DFT results

alpha-GaN, Li_{Ga}–Zn_{Ga} pair, charge -1, spin 1, about Cs symmetry, nucleus: Ga with 4 N at 1.90 to 1.95 Å, 1.95 Å from the atom with the most spin, mean of 2 alike / DD-PBE0 on HSE06 geometries (remark: the isotropic part lacks core polarization) / isotropic hyperfine parameter a(⁶⁹Ga) -48.5 MHz / dipolar hyperfine coupling T(⁶⁹Ga) (A∥ = A_iso + 2T) 0.74 MHz